| formula | case | method | remark | decadic logarithm of the rate in s⁻¹, normalised per bond, with the dissolved molecules in equilibrium with 1 bar of gas at 25 °C |
|---|---|---|---|---|
| a-CaMgSi₂O₆ | reaction Ca-O + H2 → Ca-H + H-O of one molecule with one Ca-O bond, typical Ca–O bond of 2.33 Å, with 8 O around the attacked Ca and 1 Si, 1 Mg and 2 Ca on the leaving O, at angles of 84°, 91° and 140° to the bond | transition-state theory on r²SCAN+rVV10 | not checked against measurements; a learned potential made the glass; other bonds change too; may be several orders of magnitude too high; the search is unsure in glasses with a metal; rough, as the saddle's unstable mode wasn't resolved; no tunnelling or back reaction | -29.8 |